DFT results

* Ga3AlN4 (Cm), N on Al's site, in the growth that favours it most: r²SCAN with HSE06 band edges formation energy ΔEf with the Fermi level at the center of the bandgap 9.01 eV
* monoclinic CuLaSe₂ (P2₁/c, #14), substitutional Br impurity at the Se site, site 4e at 0.41 0.11 0.72, in the growth that favours it most: r²SCAN with HSE06 band edges (remark: further charges may be stable) formation energy ΔEf with the Fermi level at the center of the bandgap 0.89 eV